Simulation summary

r²SCAN+rVV10 run on Cm ScAl3N4(010) on monolayer MoS2 (remark: this method missed its lab check) finished: out-of-plane electronic dielectric constant of the film = 4.80
r²SCAN+rVV10 run on cubic TaC(100)/orthorhombic CaSnO₃(001) (remark: this method failed a lab check: work of separation) finished: work of separation per unit area = 2.28 J m⁻²
r²SCAN+rVV10 run on orthorhombic MgTe₂O₅(010)/monoclinic SrGeO₃(111̄) finished: work of separation per unit area = 0.91 J m⁻², shortest film–substrate distance = 1.95 angstrom, interface dipole = -0.11 eV
r²SCAN+rVV10 run on orthorhombic AlInN₂(010) [wurtzite (10-10)]/hexagonal GaN(101̄0) finished: work of separation per unit area = 4.10 J m⁻², shortest film–substrate distance = 1.96 angstrom, interface dipole = -0.70 eV
r²SCAN run on GaAs(001) covered by V₃Sn finished: specific interface energy γ_i = 0.29 J m⁻²
r²SCAN run on Si(110) covered by V₅Si₃, with interfacial Hf finished: specific interface energy γ_i = 0.88 J m⁻²
r²SCAN run on Pd2As on GaN(0001) finished: specific interface energy γ_i = 0.91 J m⁻²
HSE06 with spin–orbit coupling run on junction between Hg₀.₆₂₅Mg₀.₃₇₅Se₀.₈₇₅Te₀.₁₂₅ and Cd₀.₁₈₇₅Mg₀.₈₁₂₅Se₀.₇₅Te₀.₂₅ on a (001) Zn₀.₈₇₅Mg₀.₁₂₅Te substrate finished: CBM of the second layer relative to the first layer = 1.298 eV, VBM of the first layer relative to the second layer = 0.433 eV, computed E_g(first layer) = 0.807 eV, computed E_g(second layer) = 2.538 eV
r²SCAN+rVV10 run on hexagonal CdS(101̄0)/cubic PbSe(100) finished: work of separation per unit area = 0.48 J m⁻², shortest film–substrate distance = 2.78 angstrom, interface dipole = 0.64 eV
r²SCAN+rVV10 run on orthorhombic TiSi(210)/rhombohedral TeO₃(011̄2) (remark: this method failed a lab check: work of separation) finished: work of separation per unit area = 5.68 J m⁻²
r²SCAN+rVV10 run on cubic PrN(100)/rhombohedral GaGeTe(0001) finished: work of separation per unit area = 0.53 J m⁻², shortest film–substrate distance = 3.44 angstrom, interface dipole = -1.24 eV
r²SCAN+rVV10 run on Na(110) on KBr(001) (rock salt structure) finished: interfacial separation = 3.42 angstrom
r²SCAN run on crystalline HfTaN₂ gate on a-HfO₂ (remark: a learned potential made the glass) finished: vacuum work function of the electrode cleaved from the insulator = 4.482 eV, work per unit area to separate the interface without relaxation = 1.435 J m⁻²
r²SCAN+rVV10 run on cubic BaNbO₃(110)/cubic SiGe(110) finished: shortest film–substrate distance = 1.73 angstrom, interface dipole = -1.58 eV
r²SCAN+rVV10 run on R-3m Th3N4(0001) on P-62m CaAgP(0001) finished: work of separation per unit area = 1.09 J m⁻², shortest film–substrate distance = 2.35 angstrom, interface dipole = 0.14 eV
r²SCAN run on β-Ga₂O₃(2̄01) covered by Ta₃B₄ finished: specific interface energy γ_i = -0.89 J m⁻²